Calculated properties

Crystal  Symmetry  System  Theory  Nearest-neighbour distance of Na in the bulk, charge state -1 [Å]  Löwdin atomic charge on Na in the bulk (q = -1) [e]
zinc selenide (ZnSe)  #216  Na on Zn's site at the Zn core of the 30° Shockley partial, Burgers vector 1/6⟨112⟩, line along ⟨110⟩, glide plane (111), core structure: glide set, unreconstructed, one defect per 16.0 Å of line  DFT-r2SCAN  2.67  0.62